| Formula | Case | Method | Remark | Result |
|---|---|---|---|---|
| an isolated pair of neutral Na and Br atoms | lowest electronic state found, head-on collision, by centre-of-mass energy | scalar-relativistic CCSD(T) | not checked against measurements | distance of closest approach (at 1000 eV) 0.460 Å; distance of closest approach (at 3000 eV) 0.3026 Å |
| an isolated pair of neutral Sc and Xe atoms | lowest electronic state found, head-on collision, by centre-of-mass energy | scalar-relativistic r2SCAN | not checked against measurements | distance of closest approach (at 1 eV) 2.536 Å; distance of closest approach (at 3 eV) 2.206 Å; distance of closest approach (at 10 eV) 1.851 Å; distance of closest approach (at 30 eV) 1.526 Å; distance of closest approach (at 100 eV) 1.172 Å; distance of closest approach (at 300 eV) 0.880 Å |
| Mg–Ni pair (neutral atoms, isolated) | lowest electronic state found, head-on collision, by centre-of-mass energy | scalar-relativistic LDA | not checked against measurements | distance of closest approach (at 1 eV) 1.639 Å; distance of closest approach (at 3 eV) 1.517 Å; distance of closest approach (at 10 eV) 1.310 Å; distance of closest approach (at 30 eV) 1.094 Å; distance of closest approach (at 100 eV) 0.863 Å; distance of closest approach (at 300 eV) 0.644 Å |
| an isolated pair of neutral V and Cd atoms | lowest electronic state found, head-on collision, by centre-of-mass energy | scalar-relativistic r2SCAN | not checked against measurements | distance of closest approach (at 300 eV) 0.827 Å; distance of closest approach (at 1000 eV) 0.604 Å; distance of closest approach (at 3000 eV) 0.4198 Å |
| Zr–La pair (neutral atoms, isolated) | lowest electronic state found, head-on collision, by centre-of-mass energy | scalar-relativistic ωB97M-V | not checked against measurements | distance of closest approach (at 1000 eV) 0.707 Å; distance of closest approach (at 3000 eV) 0.507 Å |
| Ga–Ru pair (neutral atoms, isolated) | lowest electronic state found, head-on collision, by centre-of-mass energy | scalar-relativistic PBE0 | not checked against measurements | distance of closest approach (at 1000 eV) 0.615 Å; distance of closest approach (at 3000 eV) 0.4432 Å |
| an isolated pair of neutral V and Pb atoms | lowest electronic state found, head-on collision, by centre-of-mass energy | scalar-relativistic CCSD(T) | not checked against measurements; lacks spin-orbit coupling, which matters here | distance of closest approach (at 1 eV) 2.088 Å; distance of closest approach (at 3 eV) 1.939 Å; distance of closest approach (at 30 eV) 1.458 Å; distance of closest approach (at 100 eV) 1.162 Å |
| Si–Cr pair (neutral atoms, isolated) | lowest electronic state found, head-on collision, by centre-of-mass energy | scalar-relativistic r2SCAN | not checked against measurements | distance of closest approach (at 1000 eV) 0.4431 Å; distance of closest approach (at 3000 eV) 0.2914 Å |